{"formula": "(100) ordered HgSn0.5Si0.5As2 surface", "sg": "I-4", "case": "thickness t = 12.0 Å", "xc": "MACE-MPA-0+D3(BJ) (machine-learned potential)", "surface energy γ [J m⁻²]": 0.59}
{"formula": "Ba3Sc2TaO9", "sg": "P-3m1", "case": "neutral V(Ba) center (site 2 of 2), relative to the pure elements, supercell of 30 atoms", "xc": "r2SCAN meta-GGA", "formation energy E_f [eV]": 10.19}
{"formula": "RbAg3Se2", "sg": "P-3m1", "xc": "SG4", "stiffness matrix element C33 [GPa]": 7.26, "stiffness matrix element C44 [GPa]": 9.47, "VRH Poisson's ratio": 0.222, "polycrystalline longitudinal sound velocity [km s⁻¹]": 2.003, "S-wave velocity of the polycrystalline material [km s⁻¹]": 1.197, "Debye temperature from elastic wave velocities [K]": 126.5}
{"formula": "Zr3Pt3ZnAl2", "sg": "Amm2", "xc": "HSEsol+SOC", "calculated E_gap [eV]": 0.00}